Calculated properties

Formula; Space group; System; Theory; Electron affinity (EA) [eV]; observed
NaCaAsO4(010) surface; Pnma; a half-occupied layer of Na termination above O, from the bulk band edges; r2SCAN meta-GGA; 1.90; -
SrAlB3O7(110) surface; Cmme; a half-occupied layer of BO termination above O, from the bulk band edges; HSE06 hybrid DFT; 1.25; -
KBaAsO4(100) surface; Pnma; Ba (out of BaO) termination above O (out of BaO), K, O, 2 O, As, As, 2 O, O, K, BaO, BaO and K, from the bulk band edges; HSE06 hybrid DFT; -0.51; -
gadolinium titanate(010) surface; Cmc21; O termination above Gd, from the bulk band edges; r2SCAN meta-GGA; 3.34; -
PbSnTe2; R3m; (10-14) surface, ending in Sn over Te, from the bulk band edges; HSE06 hybrid DFT; 3.65; -
cubic strontium titanium oxide(110) surface; -; a half-occupied layer of O termination above SrTiO, from the bulk band edges; HSE06 hybrid DFT; 3.76; SrTiO3 (perovskite, Pm-3m): electron affinity = 4.1 eV
Ca2CrHfO6(001) surface; P21/c; 2 O termination above CrHf, from the bulk band edges; r2SCAN+U; 4.83; -
Na2TiCl4(010) surface; Pbam; Cl termination above Na, from the bulk band edges; r2SCAN+U; 2.00; -
alpha-strontium diphosphate(100) surface; -; O (out of SrO) termination above P, 2 O, O, Sr (out of SrO), 2 O, Sr, PO, PO, Sr, 2 O and SrO, from the bulk band edges; HSE06 hybrid DFT; 2.18; -
BaRe2O8·H2O(001) surface; P-1; 2 H termination above 2 O, from the bulk band edges; r2SCAN meta-GGA; 2.87; -
Bi2NiTiO6(11-20) surface; R3; a half-occupied layer of O termination above O, from the bulk band edges; r2SCAN+U; 2.90; -
Gd2W4O15(001) surface; P21/c; O termination above Gd and O, from the bulk band edges; r2SCAN meta-GGA; 1.89; -
gadolinium orthovanadate(110) surface; I41/a; a half-occupied layer of O termination above a half-occupied layer of O and GdV, from the bulk band edges; HSE06 hybrid DFT; 3.91; -
potassium hexafluoroarsenate(V); R-3; (14-50) face, F termination above F, F and KAs, from the bulk band edges; r2SCAN meta-GGA; 3.69; -
Ga2GeS(101) surface; I-42d; a half-occupied layer of Ga termination above Ge, Ga and Ge, from the bulk band edges; r2SCAN meta-GGA; 3.78; -
glaserite-type Cs3NaMo2O8(01-11) surface; -; a half-occupied layer of Cs termination above O, from the bulk band edges; HSE06 hybrid DFT; 0.22; -
Ba3TeS2(10-10) surface; P-3m1; Ba (out of BaS) termination above S (out of BaS) and BaTe, from the bulk band edges; HSE06 hybrid DFT; 0.40; -
CuAu-ordered GaAlAs2; P-4m2; (100) surface, ending in GaAs over AlAs, from the bulk band edges; HSE06 hybrid DFT; 3.74; -
Hg2SnSe4(001) surface; I-4; a half-occupied layer of Hg termination above 2 Se, from the bulk band edges; HSE06 hybrid DFT; 4.88; -
magnesium tetraboride(101) surface; Pnma; B termination above Mg, from the bulk band edges; HSE06 hybrid DFT; 1.92; -
NaCu(SO4)F(100) surface; C2/c; O termination above O and NaCuSF, from the bulk band edges; HSE06 hybrid DFT; 4.30; -
K3Mo2Br9; P63/m; (0001) surface, ending in K over 3 Br, from the bulk band edges; r2SCAN+U+rVV10; 3.39; -
Ba3S4I2(110) surface; C2/c; I termination above S, from the bulk band edges; HSE06 hybrid DFT; 2.68; -
Cu2ZnSiSe3S(001) surface; Cm; a half-occupied layer of Cu termination above 2 Se, from the bulk band edges; r2SCAN meta-GGA; 3.57; -